DFT results

clean Co(0001), surface Co atom (bonded to 9 Co, and to Cl of the adsorbate; 0.1 Å above the adsorbate-free surface's top heavy atom; one of 4 alike) beside intact adsorbed ZrCl4, coverage 1.19 per nm² by r²SCAN on r²SCAN+rVV10 geometries → Bader charge of Co (ground state) 0.09 e, Bader charge of Co (with the core hole, counting its charge) -0.02 e, local spin moment of Co (ground state) 1.84 μB, local spin moment of Co (with the core hole) 0.51 μB